First-principles data

- Ag2PbRhF8 (P2/m, No. 10): r2SCAN density of states at the Fermi level with spin-orbit coupling 0.44 per eV per atom
- NaTiVCl6 (C2/c, No. 15): r2SCAN+U shifted to the HSE06 gap long-wavelength index of refraction 1.83, ε_∞ 3.34, real part of the complex refractive index at 589 nm 1.97, birefringence in the long-wavelength limit 0.100, refractive-index anisotropy at 589 nm 0.286, E_onset (direct absorption, α = 1/μm) 2.31 eV